{"formula": "Y4Zn4AlPb", "sg": "P4/m, No. 83", "xc": "HSE06 hybrid DFT", "remark": "doubtful", "density of states within about 0.4 eV of the Fermi energy [states/eV per atom]": 0.470}
{"formula": "PdZn7", "sg": "Fm-3m, No. 225", "case": "Al incorporated on the Zn sublattice (next to 12 Zn), 1 in every 28 substituted", "xc": "r2SCAN+SOC", "remark": "doubtful: it includes the strain energy of another functional's geometry", "energy of substitution [eV]": 0.22}
{"formula": "Mg2Sn3O8", "sg": "C2/m, No. 12", "xc": "GW (G0W0@r2SCAN)", "calculated E_gap [eV]": 4.72}
{"formula": "CaMnF6(010) surface", "sg": "C2/m, No. 12", "case": "film thickness 5.7 Å", "xc": "r2SCAN meta-GGA", "surface energy γ [J m-2]": 0.56}
{"formula": "Cd3ZnS2Se2", "sg": "Amm2, No. 38", "case": "neutral missing S atom (4-fold site), periodic cell with 32 atoms", "xc": "sX-LDA", "calculated maximum gap around the Fermi energy [eV]": 1.065, "calculated HOMO-LUMO gap [eV]": 1.065}
{"formula": "4H-SiC", "case": "Ni incorporated on the Si sublattice (site 2 of 2), 1 in every 16 substituted", "xc": "HSE06 hybrid DFT", "calculated maximum gap around the Fermi energy [eV]": 0.516, "calculated HOMO-LUMO gap [eV]": 0.000, "measured": "undoped SiC (4H, P63mc): band gap 3.2 eV (300 K)"}
{"formula": "CaLa2Pd", "case": "(100) film, about 11 Å thick (on the ordered crystal's own axes), with Mg for the outermost Ca", "xc": "DFT (PBEsol)", "average nearest-neighbor distance ⟨dNN⟩ [Å]": 2.883, "vertical height h between the lowest and highest atoms [Å]": 10.03, "nearest-neighbor distance between a substituted site and the rest of the film [Å]": 3.117}
{"formula": "W2TiVO8", "sg": "Imm2", "case": "neutral O interstitial, 36-atom cell, from the pure elements", "xc": "HSE06 hybrid DFT", "remark": "doubtful: it includes the strain energy of another functional's geometry", "energy of formation [eV]": -2.75}